First-principles data

r²SCAN run on SrPdGa₃ [Cmcm, #63] finished: elastic constant (C44) = 42.6 GPa, elastic constant (C55) = 60.5 GPa, elastic constant (C66) = 34.3 GPa
r²SCAN+rVV10 run on BaSrMnSe₃ [Pnma, #62] finished: electron mass (along b) = 0.45 m_e, electron mass (along a) = 0.89 m_e, electron mass (along c) = 1.0 m_e
r²SCAN run on VNi₃Zn₂ [P4/mmm, #123] finished: mean interband ε2 from 800 to 2500 nm = 43
r²SCAN run on LuPt [Pnma, #62] finished: states at the Fermi level = 0.52 per eV per atom